Simulation summary

Within optB88-vdW on rev-vdW-DF2 geometries, an ordered monolayer of the aminosilane C15H33NSi (O-H* + R-SiMe2(NMe2) → O-SiMe2R* + HNMe2, R = undec-10-enyl) on β-Si3N4(0001) terminated with 6.0 OH nm⁻² and 6.0 NH nm⁻² (2 molecules/nm², 1 per cell) (remark: this kind of calculation missed its lab check; such changes were mostly too negative) is found to have a Φ_coated − Φ_uncoated (step in E_vac at zero band bending) of -0.99 eV.

wurtzite BeO with 4.17% Zn on the cation sublattice (no applied stress, one SQS realization with cell contents Be46Zn2O48) was studied in HSE06 on r2SCAN+rVV10 geometries (remark: this method missed its lab check), where its calculated bandgap (counting any defect levels) equals 8.59 eV.